First-principles data

crystal & space group & case & method & ionization energy [eV] \\
\hline
ordered SrHf$_{0.5}$Ti$_{0.5}$O$_3$(100) surface & I4/m & 11.3 Å slab & GGA-PBE & 6.10 \\
NbSe2Br2 & - & Hf substituting for Nb in a sheet, 1 in 6 & GGA-PBEsol & 4.98 \\
ordered Sn$_{0.25}$Si$_{0.75}$(100) surface & Pmn2$_1$ & 4.0-Å-thick slab passivated with hydrogen & rVV10 & 5.14 \\
PbSe & Cmcm & 2D slab, 1L nanosheet & LDA & 4.62 \\